Calculated properties

## titanium tin sulfide (TiSnS3) (space group Pnma, No. 62)
r2SCAN+rVV10 results
shear elastic modulus: 22.8 GPa
Young modulus: 56.4 GPa
negative ratio of transverse to axial strain: 0.24
mass per unit volume: 4.06 g/cm³
bulk modulus: 33.4 GPa
Ranganathan–Ostoja-Starzewski anisotropy index: 1.2

## rubidium iron sulfide (RbFeS2) (space group C2/c, No. 15)
r2SCAN+rVV10 results
shear elastic modulus: 10.6 GPa
Young modulus: 27.4 GPa
negative ratio of transverse to axial strain: 0.30
mass per unit volume: 3.27 g/cm³
bulk modulus: 21.1 GPa
Ranganathan–Ostoja-Starzewski anisotropy index: 4.4
expt.: density = 3.21 g/cm³ (X-ray density, X-ray diffraction)

## Ba-Cu-Zn compound BaCuZn2 (space group R3m, No. 160)
r2SCAN results
shear elastic modulus: 14.0 GPa
Young modulus: 38.1 GPa
negative ratio of transverse to axial strain: 0.37
mass per unit volume: 5.87 g/cm³
bulk modulus: 46.6 GPa
Ranganathan–Ostoja-Starzewski anisotropy index: 12

## CeAsO4F (space group Pnma, No. 62)
r2SCAN results
shear elastic modulus: 39.9 GPa
Young modulus: 106 GPa
negative ratio of transverse to axial strain: 0.32
mass per unit volume: 4.80 g/cm³
bulk modulus: 98.4 GPa
Ranganathan–Ostoja-Starzewski anisotropy index: 1.5

## magnesium cobalt fluoride (MgCoF6) (space group R-3, No. 148)
r2SCAN+U results
shear elastic modulus: 38.8 GPa
Young modulus: 88.4 GPa
negative ratio of transverse to axial strain: 0.14
mass per unit volume: 3.66 g/cm³
bulk modulus: 36.8 GPa
Ranganathan–Ostoja-Starzewski anisotropy index: 2.5

## Ca-Au-Ga-Al compound Ca2Au3GaAl4 (space group P-4m2, No. 115)
r2SCAN results
shear elastic modulus: 25.3 GPa
Young modulus: 69.0 GPa
negative ratio of transverse to axial strain: 0.36
mass per unit volume: 7.05 g/cm³
bulk modulus: 83.7 GPa
Ranganathan–Ostoja-Starzewski anisotropy index: 0.30

## iron iridium phosphide (Fe3IrP2) (space group Pmc2_1, No. 26)
r2SCAN results
shear elastic modulus: 95.7 GPa
Young modulus: 251 GPa
negative ratio of transverse to axial strain: 0.31
mass per unit volume: 10.1 g/cm³
bulk modulus: 221 GPa
Ranganathan–Ostoja-Starzewski anisotropy index: 0.23

## ferroelectric CDP
r2SCAN results
shear elastic modulus: 10.4 GPa
Young modulus: 27.1 GPa
negative ratio of transverse to axial strain: 0.30
mass per unit volume: 3.25 g/cm³
bulk modulus: 21.0 GPa
Ranganathan–Ostoja-Starzewski anisotropy index: 2.5
expt.: CsH2PO4 (P21/m): density = 3.304 g/cm³ (298 K)

## Sc4C2S (space group Cmcm, No. 63)
r2SCAN results
shear elastic modulus: 81.1 GPa
Young modulus: 199 GPa
negative ratio of transverse to axial strain: 0.22
mass per unit volume: 3.61 g/cm³
bulk modulus: 120 GPa
Ranganathan–Ostoja-Starzewski anisotropy index: 0.13

## scandium silicide (Sc5Si3) (space group I4/mcm, No. 140)
r2SCAN results
shear elastic modulus: 49.9 GPa
Young modulus: 126 GPa
negative ratio of transverse to axial strain: 0.26
mass per unit volume: 3.34 g/cm³
bulk modulus: 85.6 GPa
Ranganathan–Ostoja-Starzewski anisotropy index: 1.1
expt.: Sc5Si3 (Mn5Si3 type, P63/mcm): density = 3.3 g/cm³

## Sr4Zn (space group I4/m)
r2SCAN results
shear elastic modulus: 6.2 GPa
Young modulus: 16.2 GPa
negative ratio of transverse to axial strain: 0.32
mass per unit volume: 3.09 g/cm³
bulk modulus: 14.8 GPa
Ranganathan–Ostoja-Starzewski anisotropy index: 13

## YCu3(OH)6Cl3 (space group P-3m1)
r2SCAN results
shear elastic modulus: 28.8 GPa
Young modulus: 75.4 GPa
negative ratio of transverse to axial strain: 0.31
mass per unit volume: 3.66 g/cm³
bulk modulus: 65.2 GPa
Ranganathan–Ostoja-Starzewski anisotropy index: 0.71

## BaCaPdZn (space group R3m)
r2SCAN+rVV10 results
shear elastic modulus: 9.0 GPa
Young modulus: 24.2 GPa
negative ratio of transverse to axial strain: 0.34
mass per unit volume: 4.48 g/cm³
bulk modulus: 23.5 GPa
Ranganathan–Ostoja-Starzewski anisotropy index: 1.6

## silver(I) carbonate (space group P2_1/m, No. 11)
r2SCAN results
shear elastic modulus: 16.7 GPa
Young modulus: 46.2 GPa
negative ratio of transverse to axial strain: 0.38
mass per unit volume: 6.10 g/cm³
bulk modulus: 46.6 GPa
Ranganathan–Ostoja-Starzewski anisotropy index: 5.8
expt.: density = 6.077 g/cm³ (given as specific gravity)

## ordered LaIn0.2Ga0.8 (space group P4/mmm, No. 123)
r2SCAN results
shear elastic modulus: 27.2 GPa
Young modulus: 70.0 GPa
negative ratio of transverse to axial strain: 0.29
mass per unit volume: 6.54 g/cm³
bulk modulus: 55.3 GPa
Ranganathan–Ostoja-Starzewski anisotropy index: 1.6

## lanthanum copper fluoride (LaCuF6) (space group R-3, No. 148)
r2SCAN results
shear elastic modulus: 14.0 GPa
Young modulus: 34.6 GPa
negative ratio of transverse to axial strain: 0.24
mass per unit volume: 4.55 g/cm³
bulk modulus: 20.4 GPa
Ranganathan–Ostoja-Starzewski anisotropy index: 17

## C8H34Al2N6O16P4 (space group P-1, No. 2)
r2SCAN+rVV10 results
shear elastic modulus: 11.9 GPa
Young modulus: 32.2 GPa
negative ratio of transverse to axial strain: 0.35
mass per unit volume: 1.80 g/cm³
bulk modulus: 33.0 GPa
Ranganathan–Ostoja-Starzewski anisotropy index: 2.4

## Au3HfTe4 (space group P-43m)
r2SCAN+rVV10 results
shear elastic modulus: 16.3 GPa
Young modulus: 41.9 GPa
negative ratio of transverse to axial strain: 0.29
mass per unit volume: 9.13 g/cm³
bulk modulus: 32.5 GPa
Ranganathan–Ostoja-Starzewski anisotropy index: 0.00

## Pd5AuP (space group P4/mmm)
r2SCAN results
shear elastic modulus: 50.3 GPa
Young modulus: 138 GPa
negative ratio of transverse to axial strain: 0.37
mass per unit volume: 11.7 g/cm³
bulk modulus: 173 GPa
Ranganathan–Ostoja-Starzewski anisotropy index: 0.81

## MgCrO4·5H2O (space group P-1)
r2SCAN+rVV10 results
shear elastic modulus: 17.3 GPa
Young modulus: 44.9 GPa
negative ratio of transverse to axial strain: 0.30
mass per unit volume: 2.08 g/cm³
bulk modulus: 35.5 GPa
Ranganathan–Ostoja-Starzewski anisotropy index: 0.75
expt.: density = 1.954 g/cm³ (triclinic)

## C6H4BF3N2Se (space group P-1, No. 2)
r2SCAN+rVV10 results
shear elastic modulus: 7.3 GPa
Young modulus: 18.8 GPa
negative ratio of transverse to axial strain: 0.29
mass per unit volume: 2.19 g/cm³
bulk modulus: 14.1 GPa
Ranganathan–Ostoja-Starzewski anisotropy index: 3.5

## magnesium zirconium nitride (MgZr6N) (space group P-1, No. 2)
r2SCAN results
shear elastic modulus: 39.2 GPa
Young modulus: 102 GPa
negative ratio of transverse to axial strain: 0.30
mass per unit volume: 5.82 g/cm³
bulk modulus: 82.8 GPa
Ranganathan–Ostoja-Starzewski anisotropy index: 1.5

## calcium nickel oxide (CaNi2O4) (space group Pbcm, No. 57)
r2SCAN+U results
shear elastic modulus: 83.8 GPa
Young modulus: 211 GPa
negative ratio of transverse to axial strain: 0.26
mass per unit volume: 5.20 g/cm³
bulk modulus: 145 GPa
Ranganathan–Ostoja-Starzewski anisotropy index: 0.12

## Sr-Ca-Rh-Zn compound SrCaRh2Zn (space group Imm2, No. 44)
r2SCAN results
shear elastic modulus: 28.5 GPa
Young modulus: 75.7 GPa
negative ratio of transverse to axial strain: 0.33
mass per unit volume: 6.24 g/cm³
bulk modulus: 72.8 GPa
Ranganathan–Ostoja-Starzewski anisotropy index: 0.75